Calculated properties

Formula, Symmetry, Case, Theory, Remark, Result
HgInAlTe₄, I4̄, -, r²SCAN, -, average volume per atom 34.9 Å^3/atom
Be₈B₃, I4/mmm, -, r²SCAN, -, calculated Eg 0.00 eV
TbBS3, Pna21, -, HSE, 4f levels left out, "calculated smallest direct band-gap energy Eg,dir 3.37 eV"
Li₁₇Sr₆Si₆, Fm3̄m, -, r²SCAN, -, calculated Eg 0.00 eV
SrVO₃F, Pnma, -, r²SCAN, -, formation energy -3.18 eV/atom
Mg₂PBr, R3̄m, -, HSE, -, "calculated smallest direct band-gap energy Eg,dir 2.24 eV"
beta-silver(I) iodide, -, -, r²SCAN+rVV10, -, magnetic moment per atom 0.00 μ_B/atom
Co₂UO₆, P4₂/mnm, nonmagnetic calculation, r²SCAN, -, formation energy -2.11 eV/atom